DFT results

Crystal & Symmetry & System & Functional & Real part of the refractive index at 589 nm (provided the direct gap exceeds the photon energy) & Birefringence Δn at 589 nm for a photon energy below the direct gap \\
\hline
LiSiC2 & P-3m1 & gap: HSE06, wavelength: 589, thickness: 500 & r2SCAN with independent particles and HSE06's gap, at 589 nm & 2.51 & 0.136 \\
RbInSiO4 & Pna21 & gap: HSE06, wavelength: 589, thickness: 500 & r2SCAN+rVV10 with independent particles and HSE06's gap, at 589 nm & 1.66 & 0.020 \\
SbBO3 & P21 & gap: HSE06, wavelength: 589, thickness: 500 & r2SCAN with independent particles and HSE06's gap, at 589 nm & 1.96 & 0.221 \\